aqueous [Hf(C3H2O4)(OH)(H2O)5]⁺, square antiprismatic, singlet, ligand bound by 2 carboxyl O; ligand, in any protonation state: malonate by B3LYP-D4/C-PCM with 12 explicit outer waters → mean bond length from Hf to the ligand's carboxyl O 2.155 Å, mean bond length from Hf to hydroxide 2.111 Å, mean bond length from Hf to water 2.276 Å, number of hydrogen bonds donated to the outer waters 10, number of hydrogen bonds accepted from the outer waters 5